Calculations on a free-standing (-111) film of 6 cation layers cut from monoclinic (P21/c) ZrO2 (with 2 H2O taken up on each face, doped with 1 Ge for Zr per 44 Å² cell, dopants in the outermost cation layer) with PBEsol on r2SCAN+rVV10 geometries (remark: not checked against measurements) yield a Ge dissolution energy from rutile-phase GeO$_2$, with monoclinic ZrO$_2$ as by-product of 0.443 eV per Ge.